compound	symmetry	case	method	remark	energy of substitution [eV]
SrGa4O7	C2/c	Ti substituting for Ga (site 1 of 2), 1 in 8	PBEsol	-	-1.95
trigonal Pd2In3	P-3m1	vanadium dopant on an indium site (6-fold site), 1 in every 18 substituted	SevenNet-0 (machine-learned potential)	-	1.38
rhombohedral Ca4Ni	R-3m	cobalt dopant on a nickel site, 1 in every 7 substituted	SevenNet-0 (machine-learned potential)	-	0.91
rhombohedral CuHfNS	R-3m	arsenic dopant on a sulfur site, 1 in every 8 substituted	LDA	doubtful: it includes the strain energy of another functional's geometry	2.22
rhombohedral CaB2GeO6	R-3	bismuth dopant on a germanium site, 1 in every 4 substituted	MS-PBEl	doubtful: it includes the strain energy of another functional's geometry	3.32
cubic Ni3Sb	Pm-3n	lead dopant on an antimony site, 1 in every 8 substituted	HSE06	-	1.47
TiNi2Cu	Pmmn	Nb substituting for Ti, 1 in 8	r²SCAN+SOC	doubtful: it includes the strain energy of another functional's geometry	0.57
tetragonal Sr2Pd4ZnP3	P-4m2	cadmium dopant on a palladium site (site 1 of 3), 1 in every 16 substituted	r2SCAN	-	0.79
3C-SiC	F-43m	Cd substituting for Si, 1 in 27	r²SCAN+D3(BJ)-ATM	-	6.08
monoclinic GaAl3B2P6	C2	silicon dopant on a phosphorus site (next to 2 Al and 2 B), 1 in every 18 substituted	SevenNet-l3i5 (machine-learned potential)	-	1.09
chalcopyrite cadmium germanium phosphide	-	silicon dopant on a phosphorus site, 1 in every 16 substituted	BEEF-vdW	doubtful: it includes the strain energy of another functional's geometry	1.39
hexagonal SrZn2	P6/mmm	gallium dopant on a zinc site, 1 in every 24 substituted	r²SCAN+rVV10	-	-0.55
triclinic Zr4Ti3N7	P-1	bismuth dopant on a titanium site (site 2 of 2), 1 in every 6 substituted	r2SCAN	-	8.04
triclinic Ti2Sn3Se10	P-1	bismuth dopant on a selenium site (site 2 of 5), 1 in every 20 substituted	MS-PBEl	doubtful: it includes the strain energy of another functional's geometry	0.27
monoclinic Sn3Ge4Se2Te5	Cm	bismuth dopant on a tin site (site 2 of 3), 1 in every 9 substituted	HSE06	doubtful: it includes the strain energy of another functional's geometry	0.59
delafossite silver aluminate	R-3m	hydrogen dopant on an oxygen site, 1 in every 14 substituted	vdW-DF2	doubtful: it includes the strain energy of another functional's geometry	4.61
rhombohedral Hf2ZrN2	R3m	carbon dopant on a nitrogen site (site 1 of 2), 1 in every 14 substituted	vdW-DF2	doubtful: it includes the strain energy of another functional's geometry	1.27
monoclinic SnGe2Si4	C2	boron dopant on a silicon site (site 2 of 8), 1 in every 16 substituted	r²SCAN+rVV10	-	0.97
orthorhombic Cd2SSe	Pmm2	gallium dopant on a cadmium site (site 5 of 6), 1 in every 16 substituted	HSE06	doubtful: the k-mesh, or the interpolation on it, may be too coarse	1.15
chalcopyrite magnesium germanium arsenide	-	gallium dopant on a magnesium site, 1 in every 8 substituted	MACE-MPA-0 (machine-learned potential)	-	0.54
H2CuSe2O6	P21/c	Al substituting for Cu, 1 in 4	HSE06	not the ground state; doubtful: it includes the strain energy of another functional's geometry	-3.67
monoclinic Ag2InGaSe2Te2	C2	bismuth dopant on a selenium site, 1 in every 8 substituted	PET-OMat-S (machine-learned potential)	-	1.51
monoclinic Ca6AuZn5	C2/m	magnesium dopant on a zinc site (next to 8 Ca), 1 in every 15 substituted	HSE06	doubtful: it includes the strain energy of another functional's geometry	0.32
rock-salt ZnO	Fm-3m	Pt substituting for Zn, 1 in 27	vdW-DF-cx	doubtful: it includes the strain energy of another functional's geometry	4.21
Sn3Si5Ge8	Pm	B substituting for Si (site 3 of 5), 1 in 10	r2SCAN	-	1.16
perovskite YGaO3	Pnma	Zn substituting for Ga, 1 in 8	BEEF-vdW	doubtful: it includes the strain energy of another functional's geometry	2.79
L12 Au3Cu	-	tungsten dopant on a gold site, 1 in every 24 substituted	r²SCAN+rVV10	doubtful: it includes the strain energy of another functional's geometry	2.36
tetragonal HfPd6Al	P4/mmm	silver dopant on a palladium site (next to 4 Hf and 8 Pd), 1 in every 24 substituted	SevenNet-0 (machine-learned potential)	-	0.98
Cu7In6	R-3m	Hg substituting for In (16-fold site), 1 in 24	r2SCAN	-	0.19
monoclinic TiSn3S4Se4	Pm	bismuth dopant on a tin site (site 3 of 3), 1 in every 6 substituted	optB86b-vdW	doubtful: it includes the strain energy of another functional's geometry	1.11
WMoSe2Te2	P-3m1	V substituting for W, 1 in 6	MACE-MPA-0 (machine-learned potential)	doubtful: it includes the strain energy of another functional's geometry	-0.42
cubic Nb2Ru6B	Fm-3m	tantalum dopant on a niobium site, 1 in every 8 substituted	r2SCAN	-	-0.19